| Crystal | System | Functional | Remark | Result |
|---|---|---|---|---|
| hydroxylated bixbyite In2O3(111), with 3.4 bridging OH per nm² | C atom (bonded to H and 2 O, and to O of the surface) of intact adsorbed HCOOH, coverage 0.56 per nm² | r²SCAN on r²SCAN+rVV10 geometries | at best metastable, as a reacted form is lower | atoms-in-molecules (AIM) charge on C in the ground state 1.61 e; Bader charge on C in the core-hole state, including the charge of the hole 0.44 e; Bader electrons gained by the adsorbate upon core-hole creation (overestimates the charge transfer) 0.73 |
| HfO$_{2}$ (amorphous, 6.7 surface OH per nm²) | C atom (bonded to 3 H and N; one of 6 alike) of intact adsorbed Al(NMe2)3, adsorbate coverage of 0.84 per nm² | r²SCAN on r²SCAN+rVV10 geometries | one small patch, and a learned potential made the glass; at best metastable, as a reacted form is lower | atoms-in-molecules (AIM) charge on C in the ground state 0.25 e; Bader charge on C in the core-hole state, including the charge of the hole -0.79 e; Bader electrons gained by the adsorbate upon core-hole creation (overestimates the charge transfer) 0.11; range (max − min) of C 1s shifts over like atoms in the initial-state approximation 0.17 eV |
| OSiMe3- and OH-terminated amorphous SiO$_{2}$ (2.1 and 2.1 per nm², respectively) | C atom (in C5H9N2, which has no bond to the surface; bonded to 3 H and N; C-N 1.45 Å) of reacted 1,3-dimethylimidazol-2-ylidene (turned into C5H9N2 (with H from the slab, with no bond to the surface)), adsorbate coverage of 0.69 per nm² | r²SCAN on r²SCAN+rVV10 geometries | one small patch, and a learned potential made the glass; the surface is metastable, as it has a lower form; other products may be lower | atoms-in-molecules (AIM) charge on C in the ground state 0.35 e; Bader charge on C in the core-hole state, including the charge of the hole -0.75 e; Bader electrons gained by the adsorbate upon core-hole creation (overestimates the charge transfer) 0.08 |
| β-Si$_{3}$N$_{4}$ (0001) surface without adsorbates | C atom (bonded to 3 H and Si; C-Si 1.86 Å) of intact adsorbed SiMe3(NHSiMe3), adsorbate coverage of 0.67 per nm² | r²SCAN on r²SCAN+rVV10 geometries | the surface is metastable, as it has a lower form; at best metastable, as a reacted form is lower | atoms-in-molecules (AIM) charge on C in the ground state -0.74 e; Bader charge on C in the core-hole state, including the charge of the hole -1.41 e; Bader electrons gained by the adsorbate upon core-hole creation (overestimates the charge transfer) 0.11 |